1. Sc<sub>4</sub>IrCu<sub>2</sub>Zn [No. 166]: r2SCAN meta-GGA mean atomic volume 17.2 Å3/atom
2. V<sub>2</sub>W<sub>4</sub>CN<sub>5</sub> [No. 156]: SevenNet-0 (machine-learned potential) E<sub>f</sub> -0.44 eV atom⁻¹
3. V5Cr3, (110) film, about 8 Å thick: DFT (PBEsol) mean density of states in a window of roughly ±0.2 eV centred on E<sub>F</sub> 1.111 states/eV per atom
4. Li2PbGeCl6 [R3], Zn substituting for Li (site 1 of 2), 1 in 6: HSE06 hybrid DFT (remark: doubtful: it includes the strain energy of another functional's geometry) energy of substitution 3.62 eV